LDA gives ordered Ga₀.₂In₀.₈As₀.₂P₀.₂Sb₀.₆ (space group Pm) (remark: doubtful: it includes the strain energy of another functional's geometry) a formation energy from the elements of -0.10 eV per atom.